Within DD-RSH-CAM, a tin atom occupying a tellurium lattice site in CdTe (remark: spin-orbit coupling matters here, and is left out) is found to have an ε(+2/0) − E_v of 0.78 eV, an E_c − ε(+2/0) of 1.18 eV, an acceptor ionization energy (0/−1) of 1.16 eV and an E_c − ε(0/−1) of 0.81 eV.

interstitial O in amorphous In-Ga-Zn-O with an In:Ga:Zn atomic ratio of 1:1:4 (at a site where it rests at charge 0 as a peroxide ion, with O bonded to Ga at 1.87 Å, Zn at 2.01 Å, and O bonded to In at 2.10 Å, Ga at 2.16 Å) was studied in HSE06 (remark: a learned potential made the glass; not checked against measurements, and a related check on crystals missed; one site in one model; includes a lasting rearrangement of the glass), where its ε(0/−2) − E_v equals 0.81 eV.